Computed values

GGA-PBEsol gives NpRh2Ge2(100) (I4/mmm) (6.1 Å thick layer) a surface energy γ of 1.9 J/m².